Calculated properties

| Formula | Symmetry | System | Theory | Result |
|---|---|---|---|---|
| Ta5Nb4Pd | P4/mmm | - | r2SCAN+SOC | DOS near EF (about ±0.4 eV) 1.079 states/eV per atom |
| orthorhombic CoWTi2 | #65 | - | r²SCAN | DOS near EF (about ±0.4 eV) 0.792 states/eV per atom; spin polarization P close to the Fermi level 10.31 %; Hill-averaged shear modulus GH 71.32 GPa; E_VRH 188.6 GPa; highest spin magnetic moment among all atomic sites 1.200 μB; Poisson's ratio (Voigt–Reuss–Hill average) 0.322 |
| rhombohedral AlGaPdLa | #160 | Tl replacing Ga (TlGa), site fraction 1/8 | r²SCAN | DOS near EF (about ±0.4 eV) 0.640 states/eV per atom |
| 9M-IrBaO3 | - | - | r²SCAN | DOS near EF (about ±0.4 eV) 0.349 states/eV per atom; highest spin magnetic moment among all atomic sites 0.594 μB |
| orthorhombic Al4CuPdSc2 | #38 | Nb replacing Sc (NbSc) (next to 10 Al and 3 Cu), site fraction 1/8 | PBEsol | DOS near EF (about ±0.4 eV) 0.409 states/eV per atom |
| orthorhombic NiGa7Co8 | #65 | middle impurity pair | r2SCAN+rVV10 | DOS near EF (about ±0.4 eV) 0.666 states/eV per atom |
| Sr2Cu3Ga4Ge | P-4m2 | - | HISS | DOS near EF (about ±0.4 eV) 0.313 states/eV per atom |
| ZrPdTe4 | P-3m1 | Hf substituting for Zr, 1 in 4 | PBEsol+SOC | DOS near EF (about ±0.4 eV) 0.483 states/eV per atom |
| tetragonal In4Au3La | #123 | Pd replacing Au (PdAu) (5-fold site), site fraction 1/12 | PBEsol | DOS near EF (about ±0.4 eV) 0.437 states/eV per atom |
| Mo3VSe7Te | P3m1 | As substituting for Se (site 4 of 7), 1 in 21 | rVV10 | DOS near EF (about ±0.4 eV) 0.272 states/eV per atom; spin polarization P close to the Fermi level 9.81 %; total magnetization of the cell 2.575 μB; highest spin magnetic moment among all atomic sites 0.869 μB |
| Be12Mo | I4/mmm | neutral Be-on-Mo antisite, 52-atom cell | HSE06 | DOS near EF (about ±0.4 eV) 0.119 states/eV per atom |
| cubic AuNi4Sc | #216 | neutral Ni vacancy (VNi), 24 atoms/cell | HSE06 | DOS near EF (about ±0.4 eV) 0.346 states/eV per atom; spin polarization P close to the Fermi level -37.81 %; total magnetization of the cell 6.291 μB; highest spin magnetic moment among all atomic sites 0.721 μB |
| trigonal Al2WTa5C4 | #164 | - | vdW-DF-cx | DOS near EF (about ±0.4 eV) 0.311 states/eV per atom |
| monoclinic Co4Zr3Ge4 | #12 | Zn replacing Co (ZnCo), site fraction 1/12 | MS0 | DOS near EF (about ±0.4 eV) 0.527 states/eV per atom |
| hexagonal HfBe2 | #191 | As replacing Be (AsBe), site fraction 1/24 | MS2 | DOS near EF (about ±0.4 eV) 0.486 states/eV per atom |
| cubic In7Pd3 | #229 | Sn replacing In (SnIn) (4-fold site), site fraction 1/28 | r2SCAN-L | DOS near EF (about ±0.4 eV) 0.236 states/eV per atom |